{"formula": "HfSi", "sg": "Pnma, orthorhombic", "case": "Si vacancy defect (VSi)", "xc": "PBEsol + transition-state theory with r2SCAN vibrations", "remark": "the same calculation in r2SCAN missed its lab check on diffusion in compounds", "log10 of the defect's own diffusion coefficient in cm²/s at 300 °C (along c)": -31.8}
{"formula": "Cu adatom on Al/Cu-terminated D513 Cu2Al3(11-20)", "case": "non-reconstructed surface", "xc": "PBEsol + transition-state theory with r2SCAN vibrations", "remark": "the same calculation in r2SCAN missed its lab check on pure metals' adatoms; this ideal face wouldn't be stable in equilibrium; the path runs obliquely to this direction", "log10 of the defect's own diffusion coefficient in cm²/s at 300 °C (along [001])": -16.5}
{"formula": "TaSi2", "sg": "P6222", "case": "Ta-Si divacancy", "xc": "RPBE + transition-state theory with r2SCAN vibrations", "remark": "the same calculation in r2SCAN missed its lab check on diffusion in compounds; a lower path may exist", "log10 of the defect's own diffusion coefficient in cm²/s at 300 °C (along c)": -26.3}
{"formula": "NbSi2", "sg": "P6_222, hexagonal", "case": "interstitial Nb (Nb(i))", "xc": "RPBE + transition-state theory with r2SCAN vibrations", "remark": "the same calculation in r2SCAN missed its lab check on diffusion in compounds; a lower path may exist", "log10 of the defect's own diffusion coefficient in cm²/s at 300 °C (in the basal plane)": -11.0}